{"compound": "octafluorocyclobutane adsorbed on bare Cu(111)", "system": "coverage 1.14 × 10¹⁴ cm⁻², molecular state", "method": "vdW-DF2", "remark": "the same calculation in r2SCAN+rVV10 missed its lab check", "adsorption energy (negative if bound) [eV]": -0.30}